Computed values

Tc on Hf's site in monoclinic HfO2 [P21/c] (net spin 0 μB at charge +3 and 1 μB at charge +2) was studied in r²SCAN (remark: such energies were too low in their lab check), where its photon energy of vertical emission on electron capture at charge +3, if radiative equals 3.79 eV.